First-principles data

* Ni3InSn2 [P6/mmm], neutral Sn vacancy, 36-atom cell, from the pure elements: optB88-vdW (remark: doubtful: it includes the strain energy of another functional's geometry) formation enthalpy 1.61 eV
* monoclinic RbKSe5 [Cm, #8], V(Rb)× defect, 28-atom cell, μ_i = μ_i(pure element): DFT (PBEsol) formation enthalpy 2.71 eV